Calculated properties

r²SCAN run on Al4AgPt2Cu (Pmmm, no. 47) finished: average volume per atom = 14.5 Å^3/atom
GGA-PBEsol run on Al4NiCo2Ru (P4/mmm, no. 123), -2.4% biaxial strain in the (100) plane finished: D(E) averaged from about 0.2 eV below to about 0.2 eV above EF = 0.472 states/eV per atom, highest spin moment of any atom = 0.000 Bohr magnetons, elastic strain energy = 13.74 meV per atom, mean in-plane normal stress in the tension-positive convention = -7.657 GPa
GGA-PBEsol run on Al2Co7 (P-3m1, no. 164), spins alternating (11-20) planes finished: average volume per atom = 10.5 Å^3/atom
r²SCAN run on Al2NiCuRh2 (Cmcm, no. 63) finished: D(E) averaged from about 0.4 eV below to about 0.4 eV above EF = 0.520 states/eV per atom, energy relative to the Fmm2 ordering = -13.21 meV per atom
GGA-PBEsol run on Mg3NbAu4 (P4/mmm) finished: average volume per atom = 17.1 Å^3/atom
GGA-PBEsol run on Ru8W (I4/mmm, no. 139) finished: ΔEf = 0.09 eV/atom
HSEsol run on NbCoSe2 (P-4m2), +2.4% biaxial strain in the (001) plane finished: net magnetic moment μ = 0.18 μB per atom
r2SCAN+D3(BJ) run on CH8N4O4S (P-1, no. 2), at 2 GPa finished: maximum first-shell H–neighbour separation r_max = 1.049 angstrom, volume strain εV = -8.797 %
PET-OMat-S (machine-learned potential) run on SnNi5Mg (P4/mmm, no. 123) finished: incompressibility = 130 GPa
GGA-PBEsol run on CoAuNa2O4 (Pm, no. 6), -1% biaxial strain in the (100) plane finished: maximum first-shell Na–neighbour separation r_max = 2.570 angstrom, strain component in the direction normal to (100) = 0.214 %
SCAN0 run on PbSnBeMgAs4 (C2, no. 5), C2 order (remark: doubtful: it includes the strain energy of another functional's geometry) finished: energy relative to the I-4 ordering = -4.940 meV per atom
MACE-MPA-0 (machine-learned potential) run on MoV2O6 (P-31m, no. 162) finished: elastic constant C44 = 77.72 GPa, Voigt-Reuss-Hill Poisson ratio ν_VRH = 0.361, isotropic aggregate VP = 6.988 km s⁻¹, transverse sound velocity vt of the polycrystalline aggregate = 3.263 km s⁻¹, Debye temperature from elastic wave velocities = 492.9 K